Formula	System	Functional	Remark	Result
the coincidence interface of NiAl(110) with O-terminated α-quartz SiO2(0001)	matched at 15:8 surface cells, rotated by 30°, SiO2 strained by 2.9% and 0.8%	r2SCAN meta-GGA	not checked against measurements; an idealized interface; a lower structure may exist; the partner has distorted; the bare oxygen-rich face may have a lower form; its electronic or magnetic state is unsure	work of cleaving inside the NiAl, leaving its interfacial layer attached 3.37 J/m²
the gas-phase dissociative ionization e⁻ + Mo(CO)2(PF3) → Mo(CO)(PF3)⁺ + CO + 2 e⁻	-	PBE0-D3(BJ)//ωB97X-D3(BJ)	not checked against measurements; a ground state's spin is unsure	thermochemical threshold energy at 0 K 9.75 eV
interstitial H₂ in an amorphous In–Ga–Zn oxide with atomic ratio In:Ga:Zn = 2:1:3	Fermi level at the CBM, referenced to gas-phase H₂	r2SCAN meta-GGA	a learned potential made the glass; not checked against measurements	standard deviation over sites beside voids of the formation energy (charge 0, where H2 stays whole) 0.16 eV
HNMe2 adsorbed on Ru(0001), with a full layer of H in fcc hollows	coverage 0.99 per nm², intact	r²SCAN+rVV10	-	shortest bond from adsorbate N to surface Ru 2.61 Å; largest change in C-N bond length on adsorption 0.010 Å
amorphous In2O3	O atom (bonded to 3 In; 2.02 Å from the defect) at an O vacancy holding two H (charge +2; as one H on metal and a hydroxyl; the missing O was bonded to 4 In; nearest metals In at 2.0 Å, In at 2.1 Å, In at 2.7 Å, In at 2.8 Å and In at 3.8 Å)	HSE06 on r²SCAN geometries	such values missed their lab check; a learned potential made the glass	quadrupole coupling C_Q of ¹⁷O 5.12 MHz
one Sc atom on suspended graphene with a H-saturated double vacancy, each of its 4 edge atoms bearing one H	at its most stable site	r²SCAN+rVV10	-	distance from the sheet's mid-plane 0.93 Å; Bader charge of Sc 1.67 e; shortest Sc-C distance 2.26 Å
gas-phase dissociative ionization e⁻ + NiCp(allyl) → Ni(allyl)⁺ + Cp + 2 e⁻	-	ωB97M-V//ωB97X-D3(BJ)	not checked against measurements	thermochemical threshold energy at 0 K 10.47 eV
gas-phase reaction cyclo[CH(CH3)CH2CH2CH2CH2CH2] → cyclo[CH2CH2CH2CH2CH2CH] + CH3	-	ωB97M(2)//PBE0-D3(BJ)	-	reaction enthalpy at 298 K 379.7 kJ/mol